We ran optB88-vdW on Mn3Rh in Pm-3m and found that its N(E) within ~0.2 eV of E_F is 1.574 states/eV per atom and its mean carrier speed at the Fermi energy is 3.052 10⁵ m/s.